Computed values

formula  space group  case  theory  remark  result
Tc2BaAs2  Amm2  -  r²SCAN+rVV10  the magnetic order is undecided  largest atom-resolved magnetic moment 0.45 Bohr magnetons; saturation magnetization 0.00 T; absolute value of the spin polarization at EF 0.0 %; energy of the lowest non-ferromagnetic order relative to the ferromagnetic state -1.4 meV per magnetic atom
GaTlCl4  I4_1/a  -  an optimally tuned hybrid (PBE-based, with a spin-orbit correction)  -  calculated optimally tuned hybrid-functional separation between the lowest direct gap and the fundamental gap 0.18 eV
Al3CuPd4  Im-3m  wavelength: 633, thickness: 10  DFT (PBEsol)  -  C* 20; solar absorptance of a flat surface 31 %; daylight transmittance at a film thickness of 10 nm 50 %; width of the photon-energy range with indefinite permittivity 0.00 eV; absolute reflectance anisotropy between polarizations at 633 nm 0 points
W2ReB2C2  P63mc  -  r2SCAN meta-GGA  -  mass density 14.43 g/cm³; decomposition energy (negative if stable) 69 meV/atom; E_coh per atom 7.53 eV/atom; density of states at the Fermi level 0.26 per eV per atom
GaCu3Br2Cl4  P31m  -  HSE06 hybrid DFT  -  calculated direct band gap 2.74 eV
Ba3La9AsSe15  R3  -  r²SCAN+rVV10  -  mass density 6.21 g/cm³; decomposition energy (negative if stable) -1 meV/atom; E_coh per atom 5.50 eV/atom
P8O17  Pm  gap: G0W0  the Bethe-Salpeter equation (on r²SCAN's bands)  -  S1 exciton binding energy (BSE) 1.908 eV; offset above S1 of the lowest singlet exciton that is not optically dark 0.000 meV; exciton singlet–triplet splitting 984.0 meV
Sc3BSb  Pm-3m  -  r2SCAN meta-GGA  -  phonon-limited resistivity at 300 K along the most conductive direction (r2SCAN) 37.05 μΩ·cm; ρ_max/ρ_min over crystal directions in r2SCAN 1; phonon contribution to the resistivity at 77 K (Ziman formula, r2SCAN meta-GGA) 4.79 μΩ·cm; r2SCAN phonon-limited TCR at 300 K 0.38 % per K; electron momentum relaxation time at 300 K (Drude model) 14.6 fs; r2SCAN plasma frequency 3.01 eV
ZrGeTe4  Cmc2_1  -  rev-vdW-DF2  -  mass density 6.31 g/cm³
Pd6KB2  P-31m  -  r²SCAN, from the Fermi surface  -  average plasma frequency 5.01 eV
SrI2  Pbcn  temperature: 300  r²SCAN+rVV10  -  four-phonon contribution to the total scattering rate of heat-carrying phonons at 300 K (BTE, r2SCAN) 29 %; thermal-conductivity-weighted median phonon mean free path at 300 K from r2SCAN BTE calculations 1.9 nm
Ti4ON3  Pm-3m  -  phonons alone in PBEsol, at 300 K  -  electron mean free path λ (300 K) 2.7 nm